First-principles data

tetragonal GeO$_{2}$, La$_\text{Ge}$ | DD-RSH-CAM (remark: a charge may not be stable; this method missed its lab check) | most positive thermodynamically stable charge state: 1 e | lowest stable charge state: -1 e
body-centered tetragonal NbO$_{2}$ in I4$_{1}$/a, F$_\text{O}$, Wyckoff position 16f, coordinated by 3 Nb at 2.08 Å on average | r2SCAN with HSE06 band edges (remark: a lower state may be missing; a further charge may be stable; this method missed its lab check) | most positive thermodynamically stable charge state: 1 e | lowest stable charge state: 0.00 e
luzonite-type AlGa$_{3}$As$_{4}$, H$_\text{i}$, chemically ordered alloy | HSE06 (remark: a lower state may be missing) | most positive thermodynamically stable charge state: 1 e | lowest stable charge state: -1 e
Ga3AlP4 in P-43m, F on P's site, an ordered alloy | r2SCAN with HSE06 band edges (remark: a further charge may be stable) | most positive thermodynamically stable charge state: 2 e